{"formula": "tetragonal strontium titanate", "sg": "I4/mcm", "case": "Tc at the Ti position, net magnetization 3 μB (q = 0), 2 μB (q = -1)", "xc": "HSE06 + one-dimensional multiphonon theory", "remark": "depends on the cell's size; may include a distortion of the host itself; such values missed their lab check badly, and real capture can be far faster", "direct multiphonon capture cross-section at 300 K (electron capture at charge 0) [cm²]": 3.5e-16, "direct multiphonon capture cross-section at 150 K (electron capture at charge 0) [cm²]": 1e-16, "direct multiphonon capture cross-section at 450 K (electron capture at charge 0) [cm²]": 7e-16, "direct multiphonon capture coefficient at 300 K (electron capture at charge 0) [cm³/s]": 4e-09, "activation energy of the capture cross-section near 300 K (electron capture at charge 0) [eV]": 0.05}
{"formula": "α-alumina", "case": "defect pair of H in an interstitial position and C at the O position, net magnetization 0 μB (q = +1), 1 μB (q = 0)", "xc": "HSE06 + one-dimensional multiphonon theory", "remark": "a lower electronic state was found; one vibration describes it poorly; depends on where the coupling is taken; such values missed their lab check badly, and real capture can be far faster", "direct multiphonon capture cross-section at 300 K (hole capture at charge 0) [cm²]": 2.1e-16, "direct multiphonon capture cross-section at 150 K (hole capture at charge 0) [cm²]": 2.7e-16, "direct multiphonon capture cross-section at 450 K (hole capture at charge 0) [cm²]": 2.1e-16, "direct multiphonon capture coefficient at 300 K (hole capture at charge 0) [cm³/s]": 1.7e-09, "activation energy of the capture cross-section near 300 K (hole capture at charge 0) [eV]": 0.00}
{"formula": "4H-silicon carbide", "case": "defect pair of F at the C position and a C-on-Si antisite, Si at the h site, C at the k site, total moment 0 μB for q = +3 and 1 μB for q = +2, metastable geometry for q = +3", "xc": "r2SCAN + one-dimensional multiphonon theory with HSE06 coupling", "remark": "from an extrapolated curve; other routes probably dominate; such values missed their lab check badly, and real capture can be far faster", "direct multiphonon capture cross-section at 300 K (electron capture at charge +3) [cm²]": 8.6e-24}
{"formula": "cubic yttrium oxide", "sg": "Ia-3", "case": "Hf at the Y position, Y sublattice position coordinated by 6 O atoms, mean separation 2.28 Å, total spin magnetization 1 μB (charge state 0), 0 μB (charge state -1), metastable state of the 0 defect", "xc": "HSE06 + one-dimensional multiphonon theory", "remark": "a lower electronic state was found; such values missed their lab check badly, and real capture can be far faster", "direct multiphonon capture cross-section at 300 K (electron capture at charge 0) [cm²]": 4.3e-16, "direct multiphonon capture cross-section at 150 K (electron capture at charge 0) [cm²]": 2.3e-17, "direct multiphonon capture cross-section at 450 K (electron capture at charge 0) [cm²]": 1.5e-15, "direct multiphonon capture coefficient at 300 K (electron capture at charge 0) [cm³/s]": 7e-09, "activation energy of the capture cross-section near 300 K (electron capture at charge 0) [eV]": 0.09}
{"formula": "rutile tin dioxide", "sg": "P4_2/mnm", "case": "Y at the Sn position, net magnetization 1 μB (q = 0), 0 μB (q = -1)", "xc": "DD-r2SCAN + one-dimensional multiphonon theory with HSE06 coupling", "remark": "other routes probably dominate; such values missed their lab check badly, and real capture can be far faster", "direct multiphonon capture cross-section at 300 K (electron capture at charge 0) [cm²]": 6.6e-24}
{"formula": "gallium nitride", "case": "defect pair of P at the N position and Ca at the Ga position, M_tot = 1 μ_B at q = +2, M_tot = 0 μ_B at q = +1, metastable state at q = +1", "xc": "HSE06 + one-dimensional multiphonon theory", "remark": "it has rearranged away from the named sites; one charge is never the lowest (negative U); from an extrapolated curve; such values missed their lab check badly, and real capture can be far faster", "direct multiphonon capture cross-section at 300 K (hole capture at charge +1) [cm²]": 1.2e-16, "direct multiphonon capture cross-section at 150 K (hole capture at charge +1) [cm²]": 3e-17, "direct multiphonon capture cross-section at 450 K (hole capture at charge +1) [cm²]": 2.2e-16, "direct multiphonon capture coefficient at 300 K (hole capture at charge +1) [cm³/s]": 1.2e-09, "activation energy of the capture cross-section near 300 K (hole capture at charge +1) [eV]": 0.04}
{"formula": "anatase (titanium dioxide)", "case": "vanadium at the Ti position, net magnetization 1 μB (q = 0), 2 μB (q = -1)", "xc": "HISS + one-dimensional multiphonon theory with HSE06 coupling", "remark": "the carrier changes its orbital on the way; from an extrapolated curve; such values missed their lab check badly, and real capture can be far faster", "direct multiphonon capture cross-section at 300 K (electron capture at charge 0) [cm²]": 3.2e-14}
{"formula": "ordered Hf0.5Zr0.5O2", "sg": "Pc", "case": "Rh at the Hf position, M_tot = 1 μ_B at q = -4, M_tot = 0 μ_B at q = -5, metastable state at q = -4", "xc": "r2SCAN + one-dimensional multiphonon theory with HSE06 coupling", "remark": "it has rearranged away from the named sites; one charge is never the lowest (negative U); the repulsion is overstated; such values missed their lab check badly, and real capture can be far faster", "direct multiphonon capture cross-section at 300 K (electron capture at charge -4) [cm²]": 5.7e-22}
{"formula": "diamond cubic Si", "sg": "Fd-3m", "case": "C on Si's site next to interstitial N, net spin 0 μB at charge +1 and 1 μB at charge 0", "xc": "HISS + one-dimensional multiphonon theory with HSE06 coupling", "remark": "the carrier changes its orbital on the way; such values missed their lab check badly, and real capture can be far faster", "direct multiphonon capture cross-section at 300 K (hole capture at charge 0) [cm²]": 3e-16}
{"formula": "bixbyite In2O3", "sg": "Ia-3", "case": "interstitial F, net spin 2 μB at charge +1 and 1 μB at charge 0", "xc": "HSE06 + one-dimensional multiphonon theory", "remark": "the same atoms are lower as another defect; from an extrapolated curve; other routes probably dominate; such values missed their lab check badly, and real capture can be far faster", "direct multiphonon capture cross-section at 300 K (electron capture at charge +1) [cm²]": 1.2e-19, "direct multiphonon capture cross-section at 150 K (electron capture at charge +1) [cm²]": 4.7e-21, "direct multiphonon capture cross-section at 450 K (electron capture at charge +1) [cm²]": 1.1e-18, "direct multiphonon capture coefficient at 300 K (electron capture at charge +1) [cm³/s]": 3.1e-12, "activation energy of the capture cross-section near 300 K (electron capture at charge +1) [eV]": 0.14}
{"formula": "β-gallium oxide", "case": "Pb at the Ga position, Ga site surrounded by 6 O atoms averaging 2.00 Å away, m_tot(q = 0) = 1 μB, m_tot(q = -1) = 0 μB", "xc": "r2SCAN + one-dimensional multiphonon theory with HSE06 coupling", "remark": "one charge is never the lowest (negative U); the host also self-traps holes; other routes probably dominate; such values missed their lab check badly, and real capture can be far faster", "direct multiphonon capture cross-section at 300 K (hole capture at charge -1) [cm²]": 6.6e-22}
{"formula": "gallium arsenide", "case": "defect pair of an As vacancy defect and Be at the Ga position, total magnetization 1 μB (charge +1) and 0 μB (charge 0), defect in a metastable atomic configuration at charges +1 and 0", "xc": "r2SCAN + one-dimensional multiphonon theory with HSE06 coupling", "remark": "one charge is never the lowest (negative U); one vibration describes it poorly; one charge would lose its carrier to a band; from an extrapolated curve; such values missed their lab check badly, and real capture can be far faster", "direct multiphonon capture cross-section at 300 K (hole capture at charge 0) [cm²]": 3.2e-19}
{"formula": "c-boron nitride", "case": "B-on-N antisite, net magnetization 0 μB (q = +2), 1 μB (q = +1)", "xc": "r2SCAN + one-dimensional multiphonon theory with HSE06 coupling", "remark": "the spin is unsure; one charge would lose its carrier to a band; such values missed their lab check badly, and real capture can be far faster", "direct multiphonon capture cross-section at 300 K (hole capture at charge +1) [cm²]": 4.4e-21}
{"formula": "gallium phosphide", "case": "P-on-Ga antisite, net magnetization 0 μB (q = 0), 1 μB (q = -1)", "xc": "HSE06 + one-dimensional multiphonon theory", "remark": "such values missed their lab check badly, and real capture can be far faster", "direct multiphonon capture cross-section at 300 K (electron capture at charge 0) [cm²]": 3.8e-14, "direct multiphonon capture cross-section at 150 K (electron capture at charge 0) [cm²]": 6.9e-14, "direct multiphonon capture cross-section at 450 K (electron capture at charge 0) [cm²]": 2.6e-14, "direct multiphonon capture coefficient at 300 K (electron capture at charge 0) [cm³/s]": 7.2e-07, "activation energy of the capture cross-section near 300 K (electron capture at charge 0) [eV]": -0.02}
{"formula": "zinc telluride", "case": "Co at the Zn position, net magnetization 3 μB (q = 0), 2 μB (q = -1)", "xc": "r2SCAN + one-dimensional multiphonon theory with HSE06 coupling", "remark": "from an extrapolated curve; other routes probably dominate; such values missed their lab check badly, and real capture can be far faster", "direct multiphonon capture cross-section at 300 K (electron capture at charge 0) [cm²]": 1.5e-20}
{"formula": "IGZO", "sg": "P2/m", "case": "defect pair of a Ga vacancy defect and Sn at the Ga position, cation-ordered structure, total magnetic moment 1 μB for q = -1 and 0 μB for q = -2", "xc": "HISS + one-dimensional multiphonon theory with HSE06 coupling", "remark": "one charge is never the lowest (negative U); from an extrapolated curve; near or past the s-wave limit, so it only shows fast capture; such values missed their lab check badly, and real capture can be far faster", "direct multiphonon capture cross-section at 300 K (hole capture at charge -2) [cm²]": 9.8e-15}